First-principles data

With r2SCAN-D4/SMD//B3LYP-D4, we obtain for the oxidation of SiF3-H at the Si-H bond by aqueous H2O2 in the presence of HCl (extra explicit H2O: 3, etchant: 1 M and preassociated, oxidation: multistep) (remark: this method missed its lab check) a Gibbs free energy of the reactant complex relative to the separated reactants at 25 °C of 28.3 kJ/mol, a ΔGIM relative to the sum of the isolated reactants (adduct intermediate, T = 25 °C) of 33.5 kJ/mol, a Gibbs energy of the second transition state relative to the separated reactants (Si-O forms, H-O forms, Si-H breaks, O-O breaks and H transfer, 25 °C) of 44.8 kJ/mol and a ΔG of the product complex vs. separated reactants (25 °C) of -434.5 kJ/mol.
Calculations on Si–Si bond cleavage in the silicon cluster model SiH2F-SiH3 by OH⁻ in the presence of N(CH3)4⁺ in aqueous solution (3 extra explicit H2O, [preassociated etchant] = 1 M, associative mechanism) with PBE0-D3(BJ)/SMD//B3LYP-D4 (remark: this method missed its lab check) yield a Gibbs free energy of the reactant complex relative to the separated reactants at 25 °C of 26.3 kJ/mol, a ΔGIM relative to the sum of the isolated reactants (adduct intermediate, T = 25 °C) of -19.5 kJ/mol, a TS2 free energy referenced to the infinitely separated reactants (Si–Si bond rupture and H transfer, 25 °C) of 7.4 kJ/mol and a ΔG of the product complex vs. separated reactants (25 °C) of -106.8 kJ/mol.
With PBE0-D3(BJ)/SMD//B3LYP-D4, we obtain for the aqueous cleavage of the Si-O bond of Si(OH)F2-OSi(OH)3 (a cluster model of SiO2) by HF with H3PO4 (3 further explicit waters, etchant at 1 mol/L, its parts already together, associative path) (remark: this method missed its lab check) a Gibbs free energy of the reactant complex relative to the separated reactants at 25 °C of 4.2 kJ/mol, an activation free energy ΔG‡ from the isolated reactants to TS1 at 25 °C (H transfer with formation of the Si-F bond) of 30.3 kJ/mol, a relative free energy ΔG of the adduct IM1 at 25 °C (separated reactants taken as zero) of -0.4 kJ/mol, a ΔG of the second intermediate vs. separated reactants (adduct, 25 °C) of 34.1 kJ/mol, a Gibbs energy ΔG of the Si–O bond-breaking transition state TS3 at 25 °C referenced to infinitely separated reactants of 35.2 kJ/mol and a ΔG of the product complex vs. separated reactants (25 °C) of 26.1 kJ/mol.
With ωB97M-V/C-PCM//B3LYP-D4, we obtain for B–O bond cleavage in BF2-OSi(OH)3 (a borosilicate glass cluster model) by H2PO4⁻ in aqueous solution (3 additional explicit water molecules, 1 M etchant, associative mechanism) (remark: this method missed its lab check) a Gibbs free energy of the reactant complex relative to the separated reactants at 25 °C of -11.4 kJ/mol, a ΔGIM relative to the sum of the isolated reactants (adduct intermediate, T = 25 °C) of -68.7 kJ/mol and a ΔG of the product complex vs. separated reactants (25 °C) of -67.1 kJ/mol.
With LC-ωPBE-D3(BJ)/SMD//B3LYP-D4, we obtain for the hafnium silicate model compound Si(OH)3-OHf(OH)3 undergoing Si–O cleavage by HF2⁻ in aqueous medium (3 additional explicit water molecules, 1 M etchant, associative mechanism) (remark: this method missed its lab check; includes the metal's uptake of water; the metal may hold too few waters; forms with a further bridge, which can be much lower, were left out) a Gibbs free energy of the reactant complex relative to the separated reactants at 25 °C of -54.6 kJ/mol.
Calculations on the GeH2(GeH3)-GeH3 + H2O2 reaction in water (Ge–Ge bond oxidation, Ge cluster model) (4 extra explicit waters, c(etchant) = 1 mol/L, oxidation in one step) with PBE0-D3(BJ)/SMD//B3LYP-D4 (remark: this method missed its lab check) yield a Gibbs free energy of the reactant complex relative to the separated reactants at 25 °C of 23.9 kJ/mol, a Gibbs energy of the transition state relative to the separated reactants (2 Ge-O bonds form, Ge-Ge breaks and O-O breaks, 25 °C) of 155.7 kJ/mol and a ΔG of the product complex vs. separated reactants (25 °C) of -316.6 kJ/mol.
Calculations on the oxidation of the Si–Ge bond in the SiGe cluster model SiH2(GeH3)-GeH3 by HO2⁻ in water (cluster-continuum, 1 added explicit waters, etchant at 1 M, stepwise oxidative path) with ωB97M-V/SMD//B3LYP-D4 (remark: this method missed its lab check; with so few waters the separated reactants lie too high, so the etchant seems too reactive) yield a Gibbs free energy of the reactant complex relative to the separated reactants at 25 °C of 29.4 kJ/mol, a Gibbs free energy of the first transition state (Si-O bond formation) relative to the separated reactants at 25 °C of 31.7 kJ/mol, a ΔGIM relative to the sum of the isolated reactants (adduct intermediate, T = 25 °C) of 2.6 kJ/mol, a TS2 free energy at 25 °C referenced to infinitely separated reactants (Ge-O bond making, Si-Ge and O-O bond breaking) of 38.6 kJ/mol and a ΔG of the product complex vs. separated reactants (25 °C) of -418.6 kJ/mol.
Calculations on the aqueous cleavage of the Si-Si bond of Si(OH)3-SiH(SiH3)2 (a cluster model of silicon) by HF (3 further explicit waters, etchant at 1 mol/L, associative path) with ωB97M-V/C-PCM//B3LYP-D4 (remark: this method missed its lab check) yield a Gibbs free energy of the reactant complex relative to the separated reactants at 25 °C of 24.5 kJ/mol, a Gibbs free energy of the first transition state (Si-F bond formation) relative to the separated reactants at 25 °C of 61.6 kJ/mol, a relative free energy ΔG of the adduct IM1 at 25 °C (separated reactants taken as zero) of 39.0 kJ/mol, a Gibbs energy change from the separated reactants to transition state 2 (Si–Si bond scission) at 25 °C of 72.1 kJ/mol, a Gibbs energy of the 2nd intermediate with respect to the infinitely separated reactants at 25 °C (bond ruptured, new group attached to the centre) of 50.2 kJ/mol and a ΔG of the product complex vs. separated reactants (25 °C) of -102.6 kJ/mol.
With LC-ωPBE-D3(BJ)/SMD//B3LYP-D4, we obtain for aqueous-phase Si–N bond scission by F⁻/NH4⁺ in the SiN_x model cluster Si(NHSiH3)(NH2)2-NH2 (3 extra explicit H2O, [preassociated etchant] = 1 M, associative mechanism) (remark: this method missed its lab check) a Gibbs free energy of the reactant complex relative to the separated reactants at 25 °C of 28.3 kJ/mol, a Gibbs free energy of the first transition state (Si-F bond formation) relative to the separated reactants at 25 °C of 41.3 kJ/mol, a ΔGIM relative to the sum of the isolated reactants (adduct intermediate, T = 25 °C) of -17.1 kJ/mol, a Gibbs free energy of TS2 (Si–N bond cleavage) relative to the separated reactants at 25 °C of 9.6 kJ/mol and a ΔG of the product complex vs. separated reactants (25 °C) of -53.0 kJ/mol.
With ωB97M-V/C-PCM//B3LYP-D4, we obtain for the cleavage of the Ga–O bond of the gallium silicate cluster model Ga(OH)2(H2O)-OSi(OH)3 by HF2⁻ in water (3 extra explicit H2O, [etchant] = 1 M, incoming ligand coordinates to the metal first) (remark: this method missed its lab check; includes the metal's uptake of water; the metal may hold too few waters; forms with a further bridge, which can be much lower, were left out) a Gibbs free energy of the reactant complex relative to the separated reactants at 25 °C of -18.3 kJ/mol and a TS3 free energy referenced to the free reactants (H transfer, 25 °C) of -26.9 kJ/mol.
With ωB97M-V/SMD//B3LYP-D4, we obtain for the aqueous cleavage of the Zn-Te bond of Zn(OH)(H2O)2-TeH (a cluster model of ZnTe) by HF (3 further explicit waters, etchant at 1 mol/L, a path on which the metal first binds the new group) (remark: this method missed its lab check; includes the metal's uptake of water; the metal may hold too few waters) a Gibbs free energy of the reactant complex relative to the separated reactants at 25 °C of -32.3 kJ/mol, a Gibbs free energy of the first transition state (Zn-F bond formation) relative to the separated reactants at 25 °C of -11.1 kJ/mol, a Gibbs energy with respect to the infinitely separated reactants of the intermediate with the bond intact and a new group other than water coordinated to the metal at 25 °C of -37.0 kJ/mol and a ΔG of the product complex vs. separated reactants (25 °C) of -6.9 kJ/mol.
With ωB97M-V/C-PCM//B3LYP-D4, we obtain for HF-mediated Hf–O bond scission in the HfO2 model cluster Hf(OH)3-OHf(OH)3 in water (2 extra explicit H2O, [etchant] = 1 M, incoming ligand coordinates to the metal first) (remark: this method missed its lab check; includes the metal's uptake of water; the metal may hold too few waters; forms with a further bridge, which can be much lower, were left out) a Gibbs free energy of the reactant complex relative to the separated reactants at 25 °C of -78.7 kJ/mol, an activation free energy ΔG‡ from the isolated reactants to TS1 at 25 °C (H transfer with formation of the Hf-F bond) of -63.1 kJ/mol, a Gibbs energy with respect to the infinitely separated reactants of the intermediate with the bond intact and a new group other than water coordinated to the metal at 25 °C of -161.6 kJ/mol, a Gibbs free energy of TS2 (Hf–O bond cleavage) relative to the separated reactants at 25 °C of -82.0 kJ/mol and a ΔG of the product complex vs. separated reactants (25 °C) of -92.8 kJ/mol.
Calculations on the aqueous cleavage of the Si-Ge bond of Si(OH)2-Ge on an edge of a ten-atom cage cut from silicon and capped with H, as on a (100) face, with Si elsewhere (a cluster model of SiGe) by HF (3 additional explicit water molecules, 1 M etchant, associative mechanism) with r2SCAN-D4/SMD//B3LYP-D4 (remark: this method missed its lab check) yield a Gibbs free energy of the reactant complex relative to the separated reactants at 25 °C of 11.4 kJ/mol, an activation free energy ΔG‡ from the isolated reactants to TS1 at 25 °C (H transfer with formation of the Si-F bond) of 47.5 kJ/mol, a relative free energy ΔG of the adduct IM1 at 25 °C (separated reactants taken as zero) of 34.3 kJ/mol, a Gibbs energy of the 2nd intermediate with respect to the infinitely separated reactants at 25 °C (bond ruptured, new group attached to the centre) of 20.6 kJ/mol, a free energy of the third transition state (2 hydrogen transfers) relative to the isolated reactants at 25 °C of 20.3 kJ/mol and a ΔG of the product complex vs. separated reactants (25 °C) of -71.5 kJ/mol.
With LC-ωPBE-D3(BJ)/SMD//B3LYP-D4, we obtain for the aqueous cleavage of the Ga-O bond of Ga(OH)2(H2O)-OSn(OH)3 (a cluster model of an oxide of In, Ga, Zn or Sn, such as IGZO or ITO) by HF with H3O⁺ (reactants plus 3 explicit H2O, preformed etchant complex conc. 1 M, incoming group attaches to the metal first) (remark: this method missed its lab check; includes the metal's uptake of water; the metal may hold too few waters; forms with a further bridge, which can be much lower, were left out) a Gibbs free energy of the reactant complex relative to the separated reactants at 25 °C of -98.2 kJ/mol, a relative Gibbs free energy of TS1 (Ga-F bond forming and 2 H transfers, 25 °C, separated reactants set to zero) of -71.8 kJ/mol, a Gibbs energy with respect to the infinitely separated reactants of the intermediate with the bond intact and a new group other than water coordinated to the metal at 25 °C of -120.8 kJ/mol, a Gibbs free energy of TS2 (Ga–O bond cleavage with H transfer) relative to the separated reactants at 25 °C of -70.9 kJ/mol and a ΔG of the product complex vs. separated reactants (25 °C) of -106.1 kJ/mol.
Calculations on HCl-mediated Al–P bond scission in the AlP model cluster AlCl2(H2O)-PH2 in water (reactants plus 3 explicit H2O, preformed etchant complex conc. 1 M, incoming group attaches to the metal first) with ωB97M-V/SMD//B3LYP-D4 (remark: this method missed its lab check; includes the metal's uptake of water; the metal may hold too few waters) yield a Gibbs free energy of the reactant complex relative to the separated reactants at 25 °C of 4.9 kJ/mol, a free energy ΔG at 25 °C of the first activated complex, for transfer of H, taking the separated reactants as zero of 22.5 kJ/mol, a Gibbs free energy of Int-1 referenced to reactants at infinite separation, bond whole, no new group besides water on the metal, T = 25 °C of -99.3 kJ/mol, a Gibbs energy at 25 °C of the second transition state, where the aluminum–chlorine bond forms, referenced to infinitely separated reactants of -47.0 kJ/mol, a Gibbs free energy of the second intermediate (bond intact, new non-water ligand on the metal) relative to the separated reactants at 25 °C of -80.1 kJ/mol and a Gibbs energy ΔG of the Al–P bond-breaking transition state TS3 at 25 °C referenced to infinitely separated reactants of -79.7 kJ/mol.
Calculations on the Ge(GeH3)(OH)F-GeH3 + H2O2 reaction in water (Ge–Ge bond oxidation, Ge cluster model) (multistep oxidation in 1 M etchant with 3 extra explicit solvent waters) with ωB97M-V/SMD//B3LYP-D4 (remark: this method missed its lab check) yield a Gibbs free energy of the reactant complex relative to the separated reactants at 25 °C of 19.2 kJ/mol, a relative Gibbs free energy of TS1 (Ge-O bond forming and 2 H transfers, 25 °C, separated reactants set to zero) of 67.5 kJ/mol, a ΔGIM relative to the sum of the isolated reactants (adduct intermediate, T = 25 °C) of 66.2 kJ/mol, a Gibbs free energy of TS2 (Ge–O bond formation, Ge–Ge and O–O bond cleavage) relative to the separated reactants at 25 °C of 119.1 kJ/mol and a ΔG of the product complex vs. separated reactants (25 °C) of -360.7 kJ/mol.
With PBE0-D3(BJ)/SMD//B3LYP-D4, we obtain for the aqueous oxidation of the Si-Si bond of SiHF2-SiH3 (a cluster model of silicon) by H2SO5 (3 further explicit waters, etchant at 1 mol/L, its parts already together, multistep oxidation) (remark: this method missed its lab check) a Gibbs free energy of the reactant complex relative to the separated reactants at 25 °C of 26.6 kJ/mol, a ΔGIM relative to the sum of the isolated reactants (adduct intermediate, T = 25 °C) of 45.3 kJ/mol, a Gibbs energy at 25 °C of the second activated complex (formation of Si–O, scission of Si–Si and O–O, transfer of hydrogen) taking the separated reactants as zero of 58.6 kJ/mol and a ΔG of the product complex vs. separated reactants (25 °C) of -505.5 kJ/mol.
Calculations on Si-Cl bond scission by HF in the halogen-etched Si model cluster Si(SiH3)3-Cl in water (1 extra explicit H2O, 1 M etchant, associative mechanism) with ωB97M-V/C-PCM//B3LYP-D4 (remark: this method missed its lab check) yield a Gibbs free energy of the reactant complex relative to the separated reactants at 25 °C of 32.7 kJ/mol, a ΔGIM relative to the sum of the isolated reactants (adduct intermediate, T = 25 °C) of 58.4 kJ/mol and a ΔG of the product complex vs. separated reactants (25 °C) of 39.2 kJ/mol.
With ωB97M-V/SMD//B3LYP-D4, we obtain for the aqueous cleavage of the Ge-Si bond of Ge(SiH3)(OH)2-SiH3 (a cluster model of SiGe) by HF (4 further explicit waters, etchant at 1 mol/L, direct path with no adduct) (remark: this method missed its lab check) a Gibbs free energy of the reactant complex relative to the separated reactants at 25 °C of 18.5 kJ/mol, a Gibbs free energy of the first transition state (Ge-F bond formation and Ge-Si bond cleavage) relative to the separated reactants at 25 °C of 146.4 kJ/mol, a ΔG of the intermediate vs. separated reactants (bond broken, new group bound to the center, 25 °C) of 144.8 kJ/mol, a Gibbs free energy change from the isolated reactants to the second transition state (involving 2 H transfers) at 25 °C of 147.1 kJ/mol and a ΔG of the product complex vs. separated reactants (25 °C) of -21.0 kJ/mol.
Calculations on the aqueous oxidation of the Ge-H bond of Ge(GeH3)3-H (a cluster model of germanium) by ClO⁻ (3 further explicit waters, etchant at 1 mol/L, one-step oxidation) with ωB97M-V/C-PCM//B3LYP-D4 (remark: this method missed its lab check) yield a Gibbs free energy of the reactant complex relative to the separated reactants at 25 °C of 45.2 kJ/mol, a Gibbs energy of the transition state relative to the separated reactants (Ge-O forms, H-O forms, Ge-H breaks and O-Cl breaks, 25 °C) of 115.6 kJ/mol and a ΔG of the product complex vs. separated reactants (25 °C) of -309.2 kJ/mol.
Calculations on the oxidation of the Ge–Si bond in the SiGe cluster model GeH(OH)2-SiH3 by ClO⁻ in water (multistep oxidation in 1 M etchant with 3 extra explicit solvent waters) with LC-ωPBE-D3(BJ)/SMD//B3LYP-D4 (remark: this method missed its lab check) yield a Gibbs free energy of the reactant complex relative to the separated reactants at 25 °C of 23.9 kJ/mol, a Gibbs free energy of the first transition state (Si-O bond formation) relative to the separated reactants at 25 °C of 44.4 kJ/mol, a relative Gibbs energy of the intermediate (bond unbroken, 25 °C, separated reactants = 0) of 34.9 kJ/mol, a Gibbs energy of the second transition state relative to the separated reactants (Ge-O forms, Ge-Si breaks and O-Cl breaks, 25 °C) of 76.2 kJ/mol and a ΔG of the product complex vs. separated reactants (25 °C) of -413.0 kJ/mol.
With r2SCAN-D4/SMD//B3LYP-D4, we obtain for the aqueous cleavage of the Ge-Si bond of GeH2(SiH3)-SiH3 (a cluster model of SiGe) by water (no further explicit waters, etchant at 1 mol/L, direct path with no adduct) (remark: this method missed its lab check) a Gibbs free energy of the reactant complex relative to the separated reactants at 25 °C of 10.0 kJ/mol, a Gibbs energy of activation Δ‡G at 25 °C referenced to the separated reactants (Ge–O bond making, Ge–Si bond breaking, hydrogen transfer) of 210.3 kJ/mol and a ΔG of the product complex vs. separated reactants (25 °C) of 26.4 kJ/mol.
Calculations on the aqueous cleavage of the Si-O bond of Si(OSiH3)(OH)2-OSiH3 (a cluster model of SiO2) by F⁻ (no further explicit waters, etchant at 1 mol/L, associative path) with r2SCAN-D4/SMD//B3LYP-D4 (remark: this method missed its lab check; with so few waters the separated reactants lie too high, so the etchant seems too reactive) yield a Gibbs free energy of the reactant complex relative to the separated reactants at 25 °C of -51.0 kJ/mol, a Gibbs free energy of the first transition state (Si-F bond formation) relative to the separated reactants at 25 °C of -33.6 kJ/mol, a ΔGIM relative to the sum of the isolated reactants (adduct intermediate, T = 25 °C) of -61.1 kJ/mol, a Gibbs free energy of TS2 (Si–O bond cleavage) relative to the separated reactants at 25 °C of -20.2 kJ/mol and a ΔG of the product complex vs. separated reactants (25 °C) of -46.6 kJ/mol.
Calculations on the aqueous oxidation of the Si-Si bond of SiH2F-SiH3 (a cluster model of silicon) by H2O2 with HF (3 further explicit waters, etchant at 1 mol/L, its parts already together, one-step oxidation) with LC-ωPBE-D3(BJ)/SMD//B3LYP-D4 (remark: this method missed its lab check) yield a Gibbs free energy of the reactant complex relative to the separated reactants at 25 °C of 20.8 kJ/mol, a ΔG‡ relative to separated reactants for 3 Si-O bonds forming, Si-Si bond breaking, O-O bond breaking and 4 H transfers, 25 °C of 92.4 kJ/mol and a ΔG of the product complex vs. separated reactants (25 °C) of -511.8 kJ/mol.
Calculations on aqueous In-N scission with the HF/H3O⁺ pair as the etchant (In(NH2)2(NH3)-NHIn(NH2)2(NH3) cluster for InN) (reactants plus 3 explicit H2O, preformed etchant complex conc. 1 M, incoming group attaches to the metal first) with ωB97M-V/SMD//B3LYP-D4 (remark: this method missed its lab check; includes the metal's uptake of water; the metal may hold too few waters; forms with a further bridge, which can be much lower, were left out) yield a Gibbs free energy of the reactant complex relative to the separated reactants at 25 °C of -410.6 kJ/mol, a Gibbs free energy of the first transition state (In-F bond formation) relative to the separated reactants at 25 °C of -378.6 kJ/mol, a Gibbs energy with respect to the infinitely separated reactants of the intermediate with the bond intact and a new group other than water coordinated to the metal at 25 °C of -431.6 kJ/mol, a Gibbs free energy of TS2 (In–N bond cleavage) relative to the separated reactants at 25 °C of -346.0 kJ/mol and a ΔG of the product complex vs. separated reactants (25 °C) of -425.3 kJ/mol.
With LC-ωPBE-D3(BJ)/SMD//B3LYP-D4, we obtain for the aqueous cleavage of the Si-O bond of Si(OSiH3)2(O⁻)-OSiH3 (a cluster model of SiO2 in an alkali) by water (3 further explicit waters, in pure water, associative path) (remark: this method missed its lab check) a Gibbs free energy of the reactant complex relative to the separated reactants at 25 °C of -23.4 kJ/mol, an activation free energy ΔG‡ from the isolated reactants to TS1 at 25 °C (H transfer with formation of the Si-O bond) of 51.3 kJ/mol, a ΔGIM relative to the sum of the isolated reactants (adduct intermediate, T = 25 °C) of 5.1 kJ/mol, a Gibbs free energy of TS2 (Si–O bond cleavage) relative to the separated reactants at 25 °C of 34.9 kJ/mol and a ΔG of the product complex vs. separated reactants (25 °C) of -11.5 kJ/mol.
With ωB97M-V/SMD//B3LYP-D4, we obtain for the aqueous cleavage of the Si-N bond of Si(OH)3-NHSi(OH)3 (a cluster model of silicon nitride) by H3PO4 with H3O⁺ (3 further explicit waters, etchant at 1 mol/L, its parts already together, associative path) (remark: this method missed its lab check) a Gibbs free energy of the reactant complex relative to the separated reactants at 25 °C of 15.5 kJ/mol, a Gibbs free energy of the first transition state (Si-O bond formation) relative to the separated reactants at 25 °C of 52.0 kJ/mol, a ΔGIM relative to the sum of the isolated reactants (adduct intermediate, T = 25 °C) of 3.3 kJ/mol, a Gibbs free energy of TS2 (Si–N bond cleavage) relative to the separated reactants at 25 °C of 18.5 kJ/mol and a ΔG of the product complex vs. separated reactants (25 °C) of -51.9 kJ/mol.
With ωB97M-V/C-PCM//B3LYP-D4, we obtain for the aqueous cleavage of the Si-N bond of Si(NHSiH3)(OH)2-NHSiH3 (a cluster model of silicon nitride) by OH⁻ with N(CH3)4⁺ (3 further explicit waters, etchant at 1 mol/L, its parts already together, associative path) (remark: this method missed its lab check) a Gibbs free energy of the reactant complex relative to the separated reactants at 25 °C of -20.1 kJ/mol, a Gibbs free energy of the first transition state (Si-O bond formation) relative to the separated reactants at 25 °C of 29.3 kJ/mol, a relative free energy ΔG of the adduct IM1 at 25 °C (separated reactants taken as zero) of 0.0 kJ/mol, a ΔG of TS2 vs. separated reactants (H transfer, 25 °C) of 38.8 kJ/mol, a ΔG of the second intermediate vs. separated reactants (adduct, 25 °C) of 37.0 kJ/mol and a ΔG of the product complex vs. separated reactants (25 °C) of -39.7 kJ/mol.
With ωB97M-V/SMD//B3LYP-D4, we obtain for the aqueous reaction of the F⁻ ion with B(OH)2-OSi(OH)3 (a cluster representing borosilicate glass) that breaks the B-O bond (4 additional explicit water molecules, 1 M etchant, associative mechanism) (remark: this method missed its lab check) a Gibbs free energy of the reactant complex relative to the separated reactants at 25 °C of 7.1 kJ/mol, a Gibbs free energy of the first transition state (B-F bond formation) relative to the separated reactants at 25 °C of 15.7 kJ/mol, a ΔGIM relative to the sum of the isolated reactants (adduct intermediate, T = 25 °C) of -11.5 kJ/mol, a Gibbs free energy of TS2 (B–O bond cleavage) relative to the separated reactants at 25 °C of 52.1 kJ/mol and a ΔG of the product complex vs. separated reactants (25 °C) of 1.1 kJ/mol.
With ωB97M-V/SMD//B3LYP-D4, we obtain for the aqueous cleavage of the Ge-Si bond of GeH2(SiH3)-SiH3 (a cluster model of SiGe) by HF with H3O⁺ (3 further explicit waters, etchant at 1 mol/L, its parts already together, dissociative path) (remark: this method missed its lab check) a Gibbs free energy of the reactant complex relative to the separated reactants at 25 °C of 30.6 kJ/mol, a Gibbs energy of the first transition state relative to the separated reactants (Ge-Si breaks and 2 H transfers, 25 °C) of 187.1 kJ/mol, an intermediate-state free energy ΔG measured from the separate reactants at 25 °C (bond ruptured, nothing bound in its place) of 130.3 kJ/mol and a ΔG of the product complex vs. separated reactants (25 °C) of 9.8 kJ/mol.
With PBE0-D3(BJ)/SMD//B3LYP-D4, we obtain for the aqueous cleavage of the Ge-Ge bond of GeH2-Ge on an edge of a ten-atom cage cut from germanium and capped with H, as on a (100) face (a cluster model of germanium) by water (direct pathway with no adduct intermediate, in pure water, 3 extra water molecules treated explicitly) (remark: this method missed its lab check) a Gibbs free energy of the reactant complex relative to the separated reactants at 25 °C of 15.0 kJ/mol, a G(INT1) − G(separated reactants), bond-cleaved species with a new group at the center, 25 °C of 146.7 kJ/mol, a Gibbs energy of the 2nd intermediate with respect to the infinitely separated reactants at 25 °C (bond ruptured, new group attached to the centre) of 141.5 kJ/mol, a TS3 free energy referenced to the free reactants (H transfer, 25 °C) of 143.2 kJ/mol and a ΔG of the product complex vs. separated reactants (25 °C) of 60.4 kJ/mol.
With ωB97M-V/C-PCM//B3LYP-D4, we obtain for Ga–N bond cleavage in Ga(NH2)2(NH3)-NHGa(NH2)2(NH3) (a cluster model of GaN) by F⁻ in aqueous solution (3 extra explicit H2O, [etchant] = 1 M, incoming ligand coordinates to the metal first) (remark: this method missed its lab check; includes the metal's uptake of water; the metal may hold too few waters; forms with a further bridge, which can be much lower, were left out) a Gibbs free energy of the reactant complex relative to the separated reactants at 25 °C of -24.1 kJ/mol, a Gibbs free energy of the first transition state (Ga-F bond formation) relative to the separated reactants at 25 °C of 13.9 kJ/mol, a Gibbs energy with respect to the infinitely separated reactants of the intermediate with the bond intact and a new group other than water coordinated to the metal at 25 °C of 8.7 kJ/mol, a Gibbs free energy of TS2 (Ga–N bond cleavage) relative to the separated reactants at 25 °C of 29.2 kJ/mol and a ΔG of the product complex vs. separated reactants (25 °C) of -0.2 kJ/mol.